Simulation summary

GGA-PBEsol predicts that GaAlS$_3$ (R32) has a c$_{13}$ of 56.66 GPa, a c$_{33}$ of 171.5 GPa, a c$_{44}$ of 35.88 GPa, a Hill-averaged Poisson ratio of 0.306, a longitudinal sound speed in the polycrystalline material of 6.568 km/s and an isotropic aggregate V$_S$ of 3.472 km/s.
PBEsol+D3(BJ) gives Ga$_2$BAlN$_3$Sb (Pm) (cell parameters taken from Ga$_2$BAlN$_3$As) a density of states N(E) averaged over approximately E$_F$ ± 0.2 eV of 0.062 states/eV per atom.
HSE gives CdMg2SeTe2 (C222) (remark: doubtful: the cell is unstable against strain in DFT) a compression modulus of 47 GPa.
HSE gives W$_3$Li$_2$ (I4/mmm) a volume per atom of 15.8 Å³/atom.